Relaxed structures from a DFT study of interstitial H in amorphous In-Ga-Sn-Zn oxide (In:Ga:Sn:Zn = 2:1:1:2)

They can include metastable forms and reference structures, such as a clean host or a free molecule. Learned potentials proposed many of the starting structures, and made any amorphous part.

A periodic cell (Ga10HIn20O85Sn10Zn20, charge +1), relaxed in r2SCAN:
146
Lattice="12.2113 0 0 0 12.2113 0 0 0 12.2113" pbc="T T T"
O 4.227 8.638 0.057
O 0.703 10.863 0.17
Sn 5.992 9.729 0.286
H 0.276 2.43 0.44
Zn 10.144 2.43 0.353
Zn 8.205 0.184 0.537
O 4.937 2.246 0.601
In 6.014 6.354 0.634
Zn 6.838 3.053 0.815
Sn 1.523 0.39 0.927
Ga 3.142 7.374 0.86
O 7.707 10.641 1.083
In 10.879 10.807 1.064
O 5.136 11.399 1.127
O 8.361 1.966 1.44
In 9.022 5.419 1.524
O 8.95 7.629 1.607
O 11.93 8.869 1.591
O 11.466 3.1 1.675
Ga 0.024 4.836 1.732
O 6.301 8.319 1.721
Zn 1.448 9.705 1.668
O 6.91 4.784 1.818
O 4.31 6.331 1.821
O 2.033 1.933 2.139
O 12.13 0.102 2.367
O 2.644 8.376 2.407
O 2.336 11.288 2.355
In 4.022 2.227 2.538
O 10.879 5.824 2.468
O 1.519 5.608 2.564
Zn 4.189 11.184 2.792
In 10.581 7.971 2.928
O 9.829 10.251 2.949
In 7.414 10.052 2.992
In 4.782 7.756 3.303
In 12.15 2.154 3.353
Ga 1.594 7.247 3.45
Sn 8.511 2.131 3.468
O 4.122 3.949 3.624
O 8.97 4.076 3.571
O 4.614 0.626 3.715
O 6.538 2.509 3.659
O 5.222 9.771 3.661
O 7.885 0.021 3.778
In 6.131 4.605 3.895
O 10.244 1.348 4.082
O 0.167 8.05 4.234
In 1.18 11.754 4.173
O 0.149 4.053 4.292
O 6.339 6.687 4.271
In 2.266 4.566 4.358
Sn 9.804 11.599 4.446
O 9.578 6.953 4.482
O 2.978 6.721 4.606
In 10.516 5.009 4.788
O 7.823 9.274 4.821
O 1.22 1.53 4.88
Sn 6.054 1.043 5.05
Ga 7.912 7.451 4.963
O 2.71 10.923 5.189
O 11.611 11.202 5.213
Zn 4.562 10.351 5.367
O 7.872 1.722 5.915
O 6.152 4.359 6.021
O 5.995 11.48 6.049
O 2.58 3.793 6.303
In 12.133 8.103 6.291
O 9.138 11.322 6.338
O 11.44 6.067 6.46
Zn 3.193 7.32 6.451
Zn 7.532 10.155 6.518
O 4.967 1.827 6.561
O 9.385 4.424 6.615
O 3.744 9.178 6.744
Sn 1.461 2.169 6.801
Zn 7.663 3.502 6.809
O 7.855 7.169 6.775
Zn 4.454 3.708 7.02
Zn 6.346 6.047 6.975
Ga 2.393 10.675 7.002
O 1.317 0.172 7.22
Ga 8.562 0.62 7.277
O 4.477 6.245 7.301
O 0.78 9.781 7.291
O 12.2 3.348 7.443
O 1.468 7.101 7.431
In 11.585 11.43 7.361
O 10.502 8.44 7.508
In 9.643 6.484 7.644
Zn 0.564 5.25 7.67
Zn 5.309 0.374 7.771
O 10.231 1.067 7.943
Zn 4.958 9.572 8.147
In 10.241 3.236 8.24
O 3.79 11.435 8.182
O 6.892 9.752 8.261
O 7.191 0.324 8.495
O 8.078 3.093 8.737
O 2.169 2.234 8.758
O 4.575 4.167 8.947
O 6.735 6.069 9.029
O 10.408 10.861 9.046
Ga 1.576 8.002 9.053
O 9.877 5.15 9.332
Sn 4.622 6.187 9.32
Zn 7.152 8.042 9.275
Ga 10.495 9.039 9.291
In 2.571 0.335 9.484
O 5.058 8.147 9.485
O 2.323 9.623 9.557
O 0.38 5.076 9.68
O 9.116 7.871 9.671
Zn 7.028 1.843 9.818
O 2.663 6.638 9.791
Zn 7.034 10.975 9.832
O 0.536 12.08 9.775
O 12.202 8.486 9.995
In 10.789 0.451 10.144
O 4.741 1.544 10.052
O 10.985 2.567 10.168
In 0.857 2.981 10.201
In 7.937 4.795 10.224
Zn 3.852 9.292 10.544
Zn 0.742 10.316 10.513
Sn 4.521 3.483 10.826
O 5.223 10.767 10.756
Ga 10.934 5.139 10.947
Ga 1.699 5.57 11.049
O 6.604 3.396 11.107
O 7.319 9.106 11.113
O 7.025 0.431 11.236
O 2.579 3.879 11.171
O 4.794 5.529 11.301
O 2.94 0.247 11.633
Sn 4.981 0.39 11.733
O 10.288 9.557 11.658
O 7.776 6.314 11.775
O 10.591 6.747 11.778
Sn 8.97 8.026 11.788
O 0.553 1.754 11.98
O 9.503 4.2 11.972
Zn 12.019 7.99 12.024
O 0.228 4.763 12.098
O 10.108 0.388 12.152
O 1.616 7.092 12.168

A periodic cell (Ga10HIn20O85Sn10Zn20, charge +1), relaxed in HSE06:
146
Lattice="12.2113 0 0 0 12.2113 0 0 0 12.2113" pbc="T T T"
O 4.124 8.854 0.048
O 0.756 10.833 0.208
Zn 10.171 2.446 0.277
Sn 5.976 9.781 0.255
Zn 8.236 0.183 0.493
H 0.274 2.409 0.516
O 4.921 2.302 0.639
In 6.053 6.325 0.63
Zn 6.83 3.036 0.764
Ga 3.171 7.48 0.802
Sn 1.534 0.37 0.953
O 7.671 10.672 1.082
In 10.92 10.827 1.09
O 5.134 11.433 1.116
O 8.384 1.995 1.411
In 9.041 5.402 1.557
O 8.95 7.606 1.613
O 6.293 8.339 1.642
O 11.939 8.888 1.642
O 11.478 3.094 1.653
Ga 0.039 4.822 1.704
Zn 1.469 9.701 1.739
O 6.927 4.776 1.816
O 4.323 6.401 1.751
O 2.035 1.895 2.181
O 12.132 0.101 2.361
O 10.913 5.833 2.412
O 2.656 8.337 2.444
O 2.333 11.294 2.425
In 4.011 2.218 2.543
O 1.53 5.536 2.558
Zn 4.211 11.22 2.78
In 10.603 7.933 2.915
O 9.795 10.306 2.936
In 7.433 10.066 2.97
In 4.838 7.798 3.215
In 12.135 2.149 3.336
Sn 8.536 2.175 3.394
Ga 1.602 7.169 3.435
O 9.05 4.086 3.517
O 4.1 3.934 3.618
O 4.702 0.651 3.696
O 6.615 2.555 3.746
O 5.216 9.781 3.66
O 7.862 0.053 3.795
In 6.065 4.601 3.908
O 10.22 1.361 4.049
O 6.324 6.666 4.209
O 0.179 7.98 4.234
In 1.184 11.785 4.217
O 0.128 4.035 4.294
In 2.234 4.502 4.377
O 9.578 6.903 4.431
Sn 9.785 11.633 4.428
O 2.904 6.598 4.648
In 10.523 4.981 4.808
O 7.817 9.213 4.755
O 1.152 1.549 4.894
Ga 7.912 7.394 4.913
Sn 6.146 0.996 5.037
O 11.583 11.208 5.16
O 2.716 11.085 5.298
Zn 4.506 10.383 5.36
O 7.889 1.665 5.995
O 6.024 11.427 6.02
O 6.077 4.351 6.057
O 2.578 3.695 6.3
In 12.142 8.082 6.28
O 9.152 11.302 6.327
O 11.426 6.057 6.446
Zn 3.113 7.304 6.412
Zn 7.551 10.105 6.449
O 5.078 1.741 6.571
O 9.361 4.388 6.611
O 7.881 7.078 6.711
O 3.664 9.207 6.711
Sn 1.35 2.164 6.827
Zn 7.635 3.455 6.794
Zn 4.433 3.513 7.031
Zn 6.378 5.966 7.034
Ga 2.375 10.716 7.096
O 1.147 0.212 7.241
O 0.752 9.788 7.231
Ga 8.542 0.559 7.335
In 11.524 11.384 7.291
O 12.109 3.372 7.399
O 4.661 6.771 7.407
O 1.446 7.085 7.452
O 10.513 8.389 7.504
In 9.645 6.443 7.604
Zn 5.292 0.196 7.712
Zn 0.509 5.246 7.699
Zn 5.1 8.819 7.85
O 10.19 1.038 8.007
O 6.877 9.54 8.132
O 3.646 11.586 8.215
In 10.198 3.204 8.262
O 7.176 0.2 8.55
O 8.054 3.07 8.749
O 2.055 2.308 8.78
O 4.514 4.262 8.887
O 6.749 6.038 9.041
O 10.49 10.829 9.043
Ga 1.584 7.989 9.068
O 9.865 5.149 9.318
Ga 10.548 9.009 9.267
Sn 4.644 6.232 9.381
Zn 7.228 7.974 9.371
O 2.329 9.608 9.494
In 2.584 0.481 9.563
O 0.364 5.107 9.69
O 9.165 7.893 9.718
O 5.143 8.143 9.692
Zn 6.943 10.782 9.68
Zn 7.006 1.824 9.81
O 2.677 6.636 9.785
O 0.601 12.13 9.905
O 0.017 8.498 10.01
In 10.836 0.427 10.13
O 4.672 1.619 10.086
O 10.968 2.554 10.199
In 7.955 4.789 10.244
In 0.816 3.021 10.294
Zn 3.918 9.472 10.431
Zn 0.811 10.335 10.517
Sn 4.503 3.539 10.786
O 5.285 10.874 10.751
Ga 10.927 5.194 10.936
O 6.555 3.465 11.078
Ga 1.701 5.596 11.053
O 7.358 9.186 11.107
O 2.582 3.916 11.169
O 4.787 5.545 11.31
O 6.971 0.657 11.363
O 2.967 0.281 11.692
O 7.761 6.38 11.721
O 10.312 9.565 11.734
Sn 4.994 0.473 11.774
O 10.607 6.78 11.781
Sn 8.991 8.057 11.816
O 0.581 1.768 12.038
O 9.491 4.245 11.962
O 10.129 0.378 12.123
O 0.223 4.755 12.07
Zn 12.024 8.033 12.051
O 1.625 7.101 12.177

A periodic cell (Ga10HIn20O85Sn10Zn20, charge +1), relaxed in r2SCAN:
146
Lattice="12.2113 0 0 0 12.2113 0 0 0 12.2113" pbc="T T T"
O 4.47 8.252 0.229
Sn 5.931 9.723 0.207
O 0.75 10.828 0.161
Zn 10.251 2.43 0.304
Zn 8.182 0.241 0.514
In 5.942 6.476 0.538
H 10.863 6.49 0.528
O 4.934 2.253 0.569
Zn 6.827 3.072 0.804
Sn 1.438 0.446 0.894
O 7.634 10.72 1.037
In 10.902 10.836 1.067
O 4.999 11.326 1.083
Ga 2.872 6.854 1.279
O 8.374 2.023 1.417
O 8.973 7.62 1.529
In 8.976 5.344 1.639
O 12.006 8.89 1.576
O 11.322 3.183 1.713
Zn 1.543 9.731 1.709
Ga 0.076 4.786 1.763
O 6.884 4.835 1.783
O 6.449 8.429 1.764
O 1.951 2.054 2.01
O 10.968 6.035 1.962
O 4.428 6.211 2.004
O 12.102 0.11 2.369
O 1.604 5.829 2.375
O 2.303 11.379 2.386
In 3.945 2.233 2.465
O 2.682 8.338 2.493
Zn 4.161 11.229 2.838
In 10.572 8.03 2.86
O 9.848 10.269 2.935
In 7.415 10.14 2.958
In 4.927 7.9 3.16
In 12.108 2.169 3.26
Sn 8.541 2.151 3.441
O 9.115 4.089 3.517
O 6.583 2.581 3.648
O 4.042 3.913 3.619
Ga 1.537 7.337 3.598
O 4.623 0.7 3.668
O 5.229 9.861 3.713
O 7.901 0.052 3.755
In 6.011 4.67 3.821
O 0.154 4.3 3.962
O 10.256 1.345 4.101
O 6.323 6.74 4.283
O 9.537 6.83 4.253
O 0.066 8.134 4.253
In 1.185 11.833 4.258
In 2.247 4.572 4.415
Sn 9.815 11.588 4.485
O 1.192 1.684 4.792
O 2.743 6.63 4.769
O 7.87 9.309 4.779
In 10.498 4.983 4.938
Ga 7.958 7.481 4.875
Sn 6.082 1.077 5.005
O 2.725 10.841 5.15
O 11.622 11.165 5.286
Zn 4.62 10.255 5.496
O 7.898 1.741 5.892
O 6.157 4.391 5.948
O 6.001 11.518 6.015
O 2.591 3.775 6.324
In 12.082 8.223 6.306
O 9.086 11.298 6.339
O 5.022 1.844 6.54
O 11.339 6.202 6.486
Zn 3.23 7.402 6.495
Zn 7.472 10.126 6.542
O 9.329 4.467 6.632
O 7.918 7.245 6.696
Sn 1.366 2.246 6.792
Zn 7.628 3.502 6.795
Zn 6.4 6.109 6.841
O 3.776 9.233 6.933
O 1.326 0.232 6.986
Zn 4.49 3.705 6.954
Ga 2.451 10.766 6.981
O 12.078 3.523 7.093
O 4.523 6.241 7.215
Ga 8.621 0.637 7.256
O 1.425 7.137 7.367
O 0.909 9.781 7.443
In 11.648 11.506 7.478
O 10.535 8.592 7.596
Zn 5.372 0.353 7.718
Zn 0.51 5.335 7.668
In 9.613 6.626 7.75
O 10.322 1.126 7.796
In 10.259 3.256 8.193
O 3.739 11.575 8.187
O 6.755 9.772 8.272
O 7.238 0.353 8.477
O 8.11 3.117 8.718
Zn 4.668 9.735 8.713
O 1.87 2.325 8.796
Ga 1.552 8.236 8.838
O 4.6 4.122 8.899
O 6.824 6.066 8.918
O 10.376 11.011 9.141
Sn 4.713 6.124 9.213
O 9.895 5.2 9.327
Zn 7.109 8.09 9.257
Ga 10.516 9.195 9.407
In 2.625 0.544 9.504
O 0.647 11.931 9.499
O 0.383 5.096 9.646
O 5.093 8.039 9.628
O 2.712 6.701 9.666
O 9.163 7.918 9.684
O 2.602 9.502 9.708
Zn 7.133 1.847 9.811
Zn 7.057 11.006 9.807
O 4.644 1.548 10.033
O 0.074 8.62 9.978
O 10.966 2.643 10.129
In 7.956 4.809 10.215
In 11.068 0.493 10.319
In 0.845 3.009 10.542
Zn 1.08 10.386 10.536
O 5.217 10.763 10.694
Sn 4.561 3.477 10.809
Ga 10.969 5.059 10.896
Ga 1.74 5.633 10.901
Zn 3.488 8.261 10.865
O 6.632 3.385 11.078
O 7.347 9.169 11.082
O 6.983 0.482 11.224
O 2.638 3.95 11.186
O 4.832 5.497 11.231
O 2.906 0.318 11.642
O 10.334 9.515 11.646
Sn 4.952 0.355 11.701
O 7.745 6.367 11.713
O 0.326 1.422 11.772
O 10.752 6.776 11.753
Sn 8.922 8.062 11.772
Zn 12.132 8.208 11.937
O 9.525 4.259 11.957
O 0.304 4.734 12.064
O 1.799 7.167 12.05
O 10.077 0.35 12.19

A periodic cell (Ga10HIn20O85Sn10Zn20, charge +1), relaxed in HSE06:
146
Lattice="12.2113 0 0 0 12.2113 0 0 0 12.2113" pbc="T T T"
O 4.54 8.291 0.23
Sn 5.967 9.758 0.204
O 0.757 10.818 0.177
Zn 10.25 2.448 0.299
Zn 8.198 0.253 0.488
In 5.94 6.494 0.506
H 10.856 6.492 0.517
O 4.932 2.273 0.566
Zn 6.826 3.098 0.786
Sn 1.452 0.431 0.902
O 7.639 10.749 1.05
In 10.915 10.836 1.093
O 5.023 11.349 1.07
Ga 2.832 6.794 1.326
O 8.372 2.04 1.403
O 8.994 7.602 1.507
In 8.975 5.356 1.645
O 12.007 8.89 1.604
O 11.354 3.161 1.706
Ga 0.062 4.775 1.749
Zn 1.553 9.714 1.736
O 6.889 4.857 1.776
O 6.499 8.463 1.757
O 1.97 2.018 2.026
O 10.966 6.024 1.966
O 4.438 6.232 1.979
O 12.118 0.106 2.376
O 1.58 5.796 2.393
O 2.304 11.367 2.395
In 3.951 2.248 2.454
O 2.667 8.291 2.52
Zn 4.174 11.262 2.814
In 10.568 8.018 2.858
In 7.42 10.162 2.961
O 9.848 10.287 2.951
In 4.967 7.925 3.092
In 12.102 2.163 3.268
Sn 8.54 2.165 3.411
O 9.138 4.082 3.494
O 4.655 0.727 3.645
O 4.024 3.931 3.595
Ga 1.508 7.306 3.623
O 6.604 2.604 3.663
O 5.208 9.863 3.69
O 7.895 0.068 3.754
In 5.989 4.676 3.818
O 0.142 4.277 3.989
O 10.236 1.349 4.064
O 9.52 6.818 4.228
O 6.307 6.737 4.252
O 0.045 8.123 4.271
In 1.176 11.846 4.256
In 2.226 4.528 4.44
Sn 9.811 11.61 4.483
O 1.156 1.678 4.813
O 2.643 6.568 4.824
O 7.834 9.287 4.759
In 10.491 4.984 4.929
Ga 7.942 7.466 4.855
Sn 6.104 1.075 4.99
O 2.702 10.882 5.169
O 11.61 11.213 5.288
Zn 4.58 10.268 5.466
O 7.895 1.728 5.892
O 6.156 4.397 5.942
O 5.987 11.513 5.983
O 2.607 3.712 6.316
In 12.087 8.214 6.322
O 9.063 11.295 6.312
O 5.053 1.831 6.522
O 11.33 6.198 6.478
Zn 3.204 7.39 6.502
Zn 7.451 10.126 6.518
O 9.354 4.438 6.623
O 7.934 7.203 6.669
Sn 1.355 2.238 6.815
Zn 7.643 3.496 6.77
Zn 6.392 6.106 6.85
O 3.745 9.236 6.914
O 1.313 0.246 7.012
Zn 4.503 3.674 6.96
Ga 2.431 10.77 6.995
O 12.087 3.511 7.139
Ga 8.614 0.626 7.246
O 4.523 6.269 7.231
O 1.403 7.145 7.4
O 0.884 9.794 7.438
In 11.653 11.525 7.478
O 10.537 8.562 7.599
Zn 5.365 0.325 7.683
Zn 0.48 5.337 7.685
In 9.615 6.612 7.736
O 10.313 1.119 7.763
In 10.254 3.231 8.201
O 3.724 11.576 8.196
O 6.735 9.76 8.254
O 7.233 0.349 8.469
O 8.114 3.126 8.715
Zn 4.652 9.706 8.688
O 1.866 2.314 8.815
O 4.596 4.134 8.901
O 6.819 6.072 8.918
Ga 1.558 8.215 8.876
O 10.418 11.01 9.149
Sn 4.712 6.127 9.213
O 9.891 5.2 9.321
Zn 7.108 8.098 9.275
Ga 10.533 9.19 9.387
In 2.637 0.551 9.523
O 0.675 11.931 9.519
O 5.091 8.032 9.635
O 0.376 5.098 9.663
O 2.712 6.694 9.675
O 9.176 7.934 9.695
O 2.611 9.478 9.724
Zn 7.127 1.859 9.797
Zn 7.039 11.007 9.781
O 0.077 8.626 9.993
O 4.63 1.569 10.052
O 10.972 2.607 10.13
In 7.954 4.822 10.203
In 11.113 0.472 10.356
In 0.842 3.009 10.544
Zn 1.102 10.386 10.546
O 5.243 10.79 10.702
Sn 4.558 3.49 10.804
Ga 10.969 5.075 10.892
Ga 1.744 5.627 10.908
Zn 3.506 8.243 10.896
O 6.622 3.414 11.061
O 7.372 9.197 11.085
O 6.977 0.524 11.23
O 2.638 3.95 11.18
O 4.824 5.503 11.223
O 2.923 0.305 11.653
Sn 4.963 0.374 11.701
O 7.732 6.396 11.682
O 10.341 9.515 11.689
O 0.367 1.415 11.773
O 10.758 6.779 11.754
Sn 8.927 8.072 11.767
O 9.529 4.282 11.956
Zn 12.109 8.232 11.953
O 0.302 4.73 12.06
O 1.83 7.15 12.066
O 10.104 0.344 12.203

A periodic cell (Ga10HIn20O85Sn10Zn20, charge +1), relaxed in r2SCAN:
146
Lattice="12.2113 0 0 0 12.2113 0 0 0 12.2113" pbc="T T T"
O 4.7 8.274 0.021
O 10.096 0.326 0.073
Zn 10.593 2.442 0.096
O 0.6 10.877 0.06
O 1.782 8.008 0.218
Sn 6.133 9.699 0.328
O 4.918 2.191 0.53
Zn 8.191 0.277 0.557
In 5.847 6.457 0.565
O 1.529 5.377 0.701
Sn 1.41 0.432 0.787
Zn 6.809 3.121 0.794
O 7.777 10.701 1.103
O 5.142 11.33 1.098
In 10.844 10.792 1.154
O 8.283 2.034 1.403
O 11.531 3.384 1.524
In 9.031 5.394 1.51
Ga 2.579 6.762 1.496
Zn 1.589 9.669 1.489
O 9.017 7.591 1.591
O 11.948 8.961 1.711
O 6.826 4.859 1.766
O 6.485 8.397 1.87
O 1.944 1.996 1.951
Ga 0.169 4.979 2.046
O 4.286 6.3 1.995
O 2.278 11.352 2.23
O 12.088 0.148 2.342
In 3.9 2.277 2.448
O 10.885 5.928 2.542
O 2.796 8.506 2.623
Zn 4.112 11.254 2.74
O 1.43 6.231 2.928
In 10.571 8.063 3.01
In 7.426 10.186 3.048
O 9.797 10.272 3.043
In 12.157 2.202 3.123
In 4.874 7.95 3.199
Sn 8.451 2.174 3.393
O 8.969 4.13 3.45
O 6.476 2.595 3.635
O 4.006 3.966 3.614
O 5.245 9.965 3.635
O 7.916 0.096 3.731
O 4.508 0.721 3.673
In 6.011 4.7 3.807
O 0.268 4.183 3.938
Ga 1.688 7.819 3.919
O 10.239 1.482 3.998
In 1.154 11.81 4.129
O 6.235 6.741 4.329
In 2.305 4.838 4.391
O 0.098 8.455 4.434
O 9.525 7.029 4.538
Sn 9.828 11.726 4.453
In 10.496 5.082 4.636
O 1.229 1.658 4.739
O 2.912 6.86 4.917
O 7.657 9.284 4.864
Sn 5.916 1.181 5.041
Ga 7.829 7.485 4.986
O 2.625 10.758 5.063
O 11.607 11.357 5.243
Zn 4.552 10.399 5.35
O 7.767 1.769 5.873
O 6.112 4.379 5.959
O 5.91 11.614 6.041
O 2.397 3.996 6.342
O 11.566 6.053 6.269
O 9.04 11.308 6.264
O 4.763 1.898 6.548
O 9.441 4.42 6.496
In 12.169 8.147 6.454
Zn 7.425 10.224 6.515
Sn 1.489 2.16 6.692
Zn 7.665 3.562 6.72
Zn 3.286 7.404 6.703
O 7.822 7.118 6.801
O 3.787 9.238 6.761
Ga 2.381 10.695 6.918
O 1.367 0.18 6.968
Zn 4.4 3.806 7.024
Zn 6.286 6.037 6.978
Ga 8.544 0.634 7.174
Zn 0.812 5.136 7.21
O 4.397 6.055 7.382
O 0.804 9.83 7.391
In 11.632 11.545 7.413
In 9.679 6.407 7.494
O 10.277 1.104 7.565
O 0.061 3.352 7.581
O 1.473 7.017 7.595
O 10.483 8.353 7.567
Zn 5.286 0.481 7.794
O 3.765 11.424 8.143
In 10.219 3.156 8.15
Zn 4.914 9.686 8.252
O 6.868 9.751 8.273
O 7.209 0.34 8.441
O 2.199 2.167 8.621
O 8.082 3.12 8.649
O 4.568 4.06 8.976
O 6.711 6.007 9.052
O 10.388 10.872 9.079
O 9.897 5.136 9.213
Ga 1.553 7.81 9.249
Zn 7.171 8.008 9.231
O 5.037 8.024 9.344
Ga 10.467 9.032 9.322
Sn 4.635 6.058 9.408
In 2.673 0.35 9.486
O 0.623 11.94 9.481
O 9.131 7.813 9.723
Zn 7.196 1.791 9.8
O 2.441 9.34 9.769
Zn 7.101 10.964 9.83
O 4.739 1.378 9.964
O 10.807 2.322 10.046
In 0.731 2.704 10.019
O 12.179 8.459 10.018
O 2.603 6.463 10.086
In 7.936 4.756 10.204
O 0.279 4.75 10.344
In 11.002 0.225 10.416
Zn 0.889 10.272 10.446
Zn 4.055 9.083 10.663
O 5.242 10.688 10.72
Sn 4.561 3.283 10.81
Ga 10.791 5.204 10.858
O 6.645 3.293 11.047
O 2.578 3.414 11.069
O 7.401 9.136 11.085
O 7.043 0.367 11.193
Ga 1.917 5.121 11.169
O 4.705 5.311 11.354
O 2.939 0.183 11.6
Sn 4.997 0.283 11.697
O 0.291 1.479 11.705
H 2.365 8.038 11.659
O 10.315 9.493 11.706
O 7.725 6.29 11.778
Sn 8.964 7.975 11.803
O 9.544 4.191 11.879
O 10.695 6.693 11.863
Zn 11.916 8.16 12.077

A periodic cell (Ga10HIn20O85Sn10Zn20, charge +1), relaxed in HSE06:
146
Lattice="12.2113 0 0 0 12.2113 0 0 0 12.2113" pbc="T T T"
O 4.743 8.291 0.049
O 10.112 0.32 0.059
Zn 10.611 2.446 0.082
O 0.608 10.869 0.09
O 1.793 8.019 0.261
Sn 6.156 9.728 0.332
Zn 8.204 0.289 0.519
O 4.92 2.205 0.522
In 5.866 6.455 0.537
O 1.529 5.387 0.677
Sn 1.421 0.411 0.8
Zn 6.811 3.14 0.78
O 7.755 10.746 1.124
O 5.126 11.333 1.076
In 10.855 10.802 1.17
O 8.273 2.038 1.39
O 11.567 3.368 1.513
In 9.05 5.393 1.51
Ga 2.592 6.739 1.496
O 9.031 7.563 1.571
Zn 1.589 9.649 1.551
O 11.939 8.969 1.745
O 6.839 4.874 1.766
O 6.534 8.444 1.869
O 1.964 1.959 1.966
Ga 0.177 4.967 2.03
O 4.313 6.32 1.968
O 12.101 0.151 2.348
O 2.276 11.339 2.252
In 3.908 2.285 2.429
O 10.908 5.93 2.525
O 2.792 8.454 2.692
Zn 4.122 11.292 2.735
O 1.459 6.166 2.907
In 10.557 8.054 3.004
O 9.786 10.305 3.045
In 12.152 2.195 3.119
In 4.911 7.985 3.121
In 7.421 10.218 3.057
Sn 8.463 2.189 3.359
O 9.03 4.115 3.406
O 4.577 0.755 3.635
O 3.995 3.975 3.582
O 5.239 9.976 3.622
O 6.523 2.633 3.67
O 7.894 0.124 3.754
In 5.984 4.714 3.802
O 0.252 4.165 3.936
Ga 1.642 7.729 3.927
O 10.225 1.469 3.964
In 1.14 11.828 4.139
O 6.208 6.754 4.297
In 2.276 4.767 4.406
O 0.074 8.415 4.44
O 9.493 7.002 4.487
Sn 9.816 11.739 4.457
In 10.502 5.081 4.621
O 1.189 1.661 4.757
O 7.652 9.277 4.847
Sn 5.971 1.171 5.021
O 2.714 6.749 5.032
Ga 7.812 7.478 4.96
O 2.64 10.859 5.088
O 11.592 11.376 5.24
Zn 4.536 10.401 5.337
O 7.781 1.758 5.894
O 6.114 4.399 5.953
O 5.916 11.604 6.016
O 11.555 6.053 6.248
O 9.037 11.313 6.256
O 2.396 3.941 6.351
O 4.827 1.889 6.521
O 9.451 4.407 6.487
In 12.178 8.137 6.46
Zn 7.426 10.217 6.503
Sn 1.434 2.159 6.709
Zn 7.671 3.557 6.701
Zn 3.247 7.398 6.725
O 3.755 9.238 6.741
O 7.836 7.092 6.766
Ga 2.366 10.718 6.921
O 1.328 0.196 6.989
Zn 4.413 3.776 7.02
Zn 6.28 6.045 6.984
Ga 8.544 0.629 7.186
Zn 0.803 5.141 7.199
O 4.397 6.08 7.397
O 0.793 9.839 7.364
In 11.623 11.54 7.408
O 0.027 3.364 7.54
In 9.683 6.381 7.456
O 10.272 1.092 7.589
O 1.432 7.019 7.642
O 10.497 8.312 7.574
Zn 5.287 0.443 7.744
O 3.744 11.426 8.147
In 10.217 3.146 8.159
Zn 4.889 9.649 8.231
O 6.842 9.741 8.257
O 7.203 0.33 8.44
O 2.143 2.159 8.638
O 8.093 3.125 8.651
O 4.564 4.066 8.973
O 6.709 6.014 9.048
O 10.426 10.86 9.083
O 9.888 5.145 9.204
Ga 1.548 7.8 9.29
Zn 7.171 8.02 9.253
Ga 10.486 9.018 9.306
Sn 4.639 6.056 9.403
O 5.038 8.018 9.361
In 2.679 0.365 9.496
O 0.648 11.93 9.51
O 9.131 7.848 9.739
Zn 7.179 1.797 9.785
O 2.448 9.31 9.822
Zn 7.075 10.965 9.815
O 4.723 1.394 9.981
O 10.832 2.306 10.048
O 12.18 8.472 10.04
In 0.738 2.696 10.07
O 2.614 6.451 10.086
In 7.933 4.767 10.189
O 0.275 4.734 10.349
In 11.03 0.215 10.419
Zn 0.906 10.272 10.472
Zn 4.086 9.082 10.685
O 5.247 10.7 10.726
Sn 4.567 3.293 10.803
Ga 10.788 5.219 10.844
O 6.642 3.312 11.032
O 2.594 3.425 11.069
O 7.414 9.157 11.103
O 7.023 0.386 11.188
Ga 1.916 5.121 11.155
O 4.726 5.315 11.335
O 2.943 0.19 11.606
Sn 4.994 0.294 11.694
O 0.309 1.462 11.724
H 2.353 8.104 11.695
O 7.724 6.306 11.751
O 10.699 6.71 11.836
Sn 8.972 7.982 11.801
O 10.308 9.5 11.759
O 9.557 4.21 11.881
Zn 11.906 8.18 12.106
